trigonal Sn₃S₂Se₄ in #164, As-on-S substitution, 1 in 8 by PBEsol+D3(BJ) -> net spin moment of the cell 0.968 μB, largest spin moment on one atom 0.331 μB